Pb0.244Mg0.756Se (Fm-3m), random alloy / r2SCAN+rVV10 / mixing energy 55.2 meV/atom / interaction parameter 0.598 eV per shared site / density 5.45 g/cm³ / volume above Vegard's law 1.5 %
YAlS3 (Pnma), (121) surface, ending in 3 S over S / DFT (r2SCAN) / surface energy 0.57 J/m²
Y2Be2GeO7 (P-421m), (201) surface, ending in half a plane of O over half a plane of O and O / DFT (r2SCAN) / filled surface states above valence top 0.60 eV / empty surface states below conduction bottom 0.57 eV / tensile surface stress averaged over directions 1.8 N/m
orthorhombic Ca₂MgAs₂ (#36), C at the As position, site 4a at 0 0.18 0.75 / r2SCAN+rVV10 with HSE06 band edges (remark: further charges may be stable) / unpaired electrons (charge 0) 1 / unpaired electrons (charge -1) 0.00
trigonal Hf₂N₂S (#164), Hf vacancy defect / hybrid DFT (HSE06) / transition level above valence band (-3/-4) 0.82 eV / transition level below conduction band (-3/-4) 0.95 eV
In2MoO6 (P42/mnm) / r2SCAN with HSE06 band edges / p type limit above valence band 2.04 eV / n type limit below conduction band -0.75 eV
MgMn2O4 (Cm), (11-1) surface, ending in half a plane of Mg over 2 O, from the bulk band edges / r2SCAN+U / ionization potential 4.62 eV
Ag2Al2Se3S (C2), Si on Al's site / r2SCAN with HSE06 band edges / unpaired electrons (charge +1) 0.00 / unpaired electrons (charge 0) 1 / unpaired electrons (charge -1) 0.00